Computed values

| crystal | symmetry | case | functional | remark | result |
|---|---|---|---|---|---|
| HfSiO4 | I41/amd | C on Hf's site | DD-RSH-CAM | - | closest carbon–oxygen distance, charge state +4 1.27 Å; displacement of C from the lattice site in charge state +4 1.51 Å; closest carbon–oxygen distance, charge state +2 1.27 Å; displacement of C from the lattice site in charge state +2 1.47 Å; closest carbon–oxygen distance, charge state +1 1.26 Å; displacement of C from the lattice site in charge state +1 1.48 Å |
| NiAl | Pm3̄m | randomly distributed substitutional Ag on Al sites, 11.8 per 100 lattice sites, or 24% of the Al sites | GGA-PBEsol | - | typical Ag–Ag nearest-neighbor distance 2.86 Å; typical d_NN(Ag→Al) 2.81 Å; typical d_NN(Ag→Ni) 2.55 Å; typical Al–Al nearest-neighbor distance 2.86 Å; typical d_NN(Al→Ni) 2.41 Å; typical Ni–Ni nearest-neighbor distance 2.73 Å |
| bond-breaking step Al(N(CH₃)₂)F₂_ads → Al(N(CH₃)₂)F_ads + F_ads on the Al/Ru-terminated RuAl(110) slab | - | - | harmonic transition-state theory on optB88-vdW//rev-vdW-DF2 | the same calculation in rev-vdW-DF2 missed its lab check on barriers | log10(k_f/s⁻¹) at 200 °C 5.3; log10(k_f/s⁻¹) at 300 °C 6.7; log10(k_f/s⁻¹) at 400 °C 7.8; log10 of the reverse rate coefficient in s⁻¹ per surface site at 300 °C, for unit coverages of the reacting species 11.5; common logarithm of the reaction probability per molecule striking the surface from the gas at 300 °C 0.0 |
| 4H-SiC | P6₃mc | platinum substituting for silicon (Pt_Si), 4H polytype, charge 0, spin 1, on the hexagonal site of Si, about Cs symmetry, nucleus: C with 3 Si at 1.85 to 1.90 Å and 1 Pt at 2.03 Å, 2.03 Å from the atom with the most spin, mean of 2 alike | r2SCAN on HSE06 geometries | the ground state is unsure | spin density integrated over the atom's Voronoi cell 0.132 electrons |